| crystal | space group | system | functional | remark | effective harmonic phonon energy of the q = +1 potential energy curve in the +1/0 configuration coordinate diagram [meV] | ΔE_rel at q = 0, initial geometry q = +1 [eV] | dimensionless Huang–Rhys coupling constant S for the defect relaxing in charge state 0 from its charge +1 geometry | effective harmonic phonon energy of the q = 0 potential energy curve in the +1/0 configuration coordinate diagram [meV] | PL FWHM (0 K, electron capture, initial charge +1) [eV] |
|---|---|---|---|---|---|---|---|---|---|
| monoclinic HfO2 | P21/c | Co on Hf's site, net spin 4 μB at charge +1 and 5 μB at charge 0, in a metastable form at charge +1 | HSE06 | the same atoms are lower as another defect; may be a broken-symmetry spin state; such values missed their lab check | 24 | 1.22 | 37 | 28 | 0.53 |